First-principles data

Calculations on copper (111) on corundum-type indium oxide (11−20) with r²SCAN+rVV10 (remark: this method failed a lab check: a work of adhesion's change between two substrates) yield an interface separation energy of 1.53 J m-2, a work of adhesion (capped at twice the metal surface energy) of 1.53 J m-2 and a contact angle θ of 100 °. With HSE06, we obtain for H as an interstitial at the interface of Al(001) on Si(001) (1.69×10¹⁴ per cm²) (remark: the contact is strongly strained; an idealized interface; the same calculation in r2SCAN failed its lab check) an impurity energy at the interface relative to the Si interior of -1.40 eV, an impurity energy at the interface relative to the Al interior of -0.53 eV and a partitioning energy (bulk Al minus bulk Si) of -0.87 eV. With r²SCAN+rVV10 with HSE06 band edges, we obtain for the Pnma yttrium fluoride (010)/Pa-3 SrN₂O₆ (110) heterojunction a valence band offset (YF₃ relative to SrN₂O₆) of -1.56 eV and a conduction band offset (YF₃ relative to SrN₂O₆) of 2.97 eV. With r²SCAN+rVV10 with HSE06 band edges, we obtain for P6₄22 tantalum disilicide (0001) deposited on Cmc2₁ Ag₅SbS₄ (110) (remark: this method failed a lab check: a barrier's change between two metals on one substrate) an n-type SBH of 0.43 eV and a p-type SBH of 1.05 eV. With r²SCAN, we obtain for the PdSn₄/gallium arsenide (001) interface an areal energy density of the interface of 0.66 J m-2. Calculations on P-3m1 Sb₂Te (0001)/P-1 CaGe₂O₅ (10-1) with r²SCAN+rVV10 yield a smallest cross-interface atomic separation of 2.35 Å and an interface dipole barrier of 1.50 eV. With r²SCAN with HSE06 band edges, we obtain for the gadolinium monosilicide/gallium antimonide (001) interface (remark: this method failed a lab check: a barrier's change between two contacts on one III–V crystal; this method failed a lab check: a barrier's change between two nitrides or other such compounds on Si or Ge; 4f levels left out) an n-type SBH of 0.24 eV and a p-type SBH of 0.30 eV. Calculations on Pnma YScO3(100) on Fm-3m NiSi2(110) with r²SCAN+rVV10 (remark: this method missed its lab check) yield a bulk static dielectric constant of the film material along the film normal of 20.6 and a high-frequency relative permittivity ε∞ of the film's bulk crystal along the interface normal of 4.44. Calculations on beryllium (0001) on lanthanum oxide (0001) with r²SCAN+rVV10 (remark: this method failed a lab check: a work of adhesion's change between two substrates) yield an interface separation energy of 1.28 J m-2, a work of adhesion (capped at twice the metal surface energy) of 1.28 J m-2 and a contact angle θ of 111 °. Calculations on P63mc CdSe(11-20) on R-3m MgAl2Se4(0001) with r²SCAN+rVV10 yield a work of separation per unit area of 0.19 J m-2, a smallest cross-interface atomic separation of 3.64 Å and an interface dipole barrier of 0.22 eV. Calculations on the rhodium germanide/silicon (110) interface with r²SCAN with HSE06 band edges yield an n-type SBH of 0.63 eV and a p-type SBH of 0.49 eV. With r²SCAN+rVV10 with HSE06 band edges, we obtain for Pm-3m Pd₃Sn (110) deposited on F-43m cadmium sulfide (110) (remark: this method failed a lab check: a barrier's change between two metals on one substrate) an n-type SBH of 0.15 eV and a p-type SBH of 1.96 eV. Calculations on P-4m2 AlInP₂ (100) [zincblende (110)]/P6₃mc cadmium bromide (0001) [4H polytype] with r²SCAN+rVV10 yield a work of separation per unit area of 0.18 J m-2, a smallest cross-interface atomic separation of 3.52 Å and an interface dipole barrier of 0.14 eV. With r²SCAN+rVV10 with HSE06 band edges, we obtain for indium (101) on Li-terminated lithium aluminate (101) an n-type SBH of 2.26 eV. Calculations on Ir(111) on HfO2(101) (tetragonal zirconia structure) with r²SCAN+rVV10 (remark: this method failed a lab check: a work of adhesion's change between two substrates) yield an interface separation energy of 1.45 J m-2, a work of adhesion (capped at twice the metal surface energy) of 1.45 J m-2 and a contact angle θ of 120 °. Calculations on W3Tl on amorphous HfO2 with r²SCAN with HSE06 band edges (remark: a learned potential made the glass; doubtful) yield a p-type SBH of 3.66 eV.